Simulation summary

Q: What does r²SCAN give for LaNb3Ga2B4 (space group P2/c) (no spin)?
A: The theoretical density is 6.74 g/cc, the atomization energy per atom is 6.16 eV/atom and the density of states at the Fermi level is 0.349 per eV per atom.

Q: What does r2SCAN+rVV10 give for Ag5 O4 P1 (space group P$\bar{1}$)?
A: The theoretical density is 7.46 g/cc, the E$_{hull}$ (compound itself excluded from the hull) is 21 meV/atom, the atomization energy per atom is 4.06 eV/atom and the density of states at the Fermi level is 0.06 per eV per atom.

Task: estimate the r2SCAN+rVV10 result for the (211) surface of Cu3AsTe4 (space group P-43m).
Answer: surface formation energy 0.49 J/m²

Task: estimate the r2SCAN+rVV10 result for Co1 S4 Sc1 V1 (space group Cm).
Answer: formation energy from the elements -1.29 eV/atom